| Formula | Space group | Theory | Result |
|---|---|---|---|
| SnPbGe<sub>4</sub>S<sub>2</sub>Te<sub>4</sub> | #8 | PBEsol | average nearest-neighbor distance around Sn (CN = 3) 2.711 Å; average nearest-neighbor distance around Pb (CN = 3) 2.839 Å |
| BaSnPbO<sub>3</sub> | #9 | r2SCAN | average nearest-neighbor distance around Sn (CN = 3) 2.062 Å; average nearest-neighbor distance around Pb (CN = 3) 2.239 Å |
| Ca<sub>3</sub>SnGe<sub>2</sub>Te<sub>6</sub> | #1 | PBEsol | average nearest-neighbor distance around Sn (CN = 3) 3.051 Å |